Crystal & Symmetry & Functional & Undoped Seebeck coefficient with scattering by density of states (300 K) [μV/K] & Undoped Seebeck coefficient with scattering by density of states (600 K) [μV/K] & Undoped Seebeck coefficient with scattering by density of states (900 K) [μV/K] \\
\hline
Re$_{2}$SbO$_{6}$ & C2/c & HSE06 + spin-orbit coupling & 6 & 16 & 32 \\